First-principles data

clean Mo(110), C atom (bonded to 3 H and C; one of 2 alike) of intact adsorbed SiH3(NEt2), adsorbed at a surface density of 0.89 × 10¹⁴ per cm² by r2SCAN on r2SCAN+rVV10 geometries (remark: at best metastable, as a reacted form is lower) → ground-state q_Bader(C) -0.02 e, difference between the highest and lowest initial-state C 1s shifts of like atoms 0.15 eV